First-principles data

Task: estimate the r²SCAN result for cubic HfZrCoNi in F-43m, cubic.
Answer: interband contribution to ε2 at 0.5 eV 58, interband contribution to ε2 at 0.75 eV 48, interband contribution to ε2 at 1 eV 26, interband contribution to ε2 at 1.25 eV 20, interband contribution to ε2 at 1.5 eV 18 and interband contribution to ε2 at 2 eV 17

Task: estimate the r²SCAN result for cubic W₆AlGe in Pm-3, cubic.
Answer: interband contribution to ε2 at 0.5 eV 45, interband contribution to ε2 at 0.75 eV 48, interband contribution to ε2 at 1 eV 35, interband contribution to ε2 at 1.25 eV 18, interband contribution to ε2 at 1.5 eV 16 and interband contribution to ε2 at 2 eV 29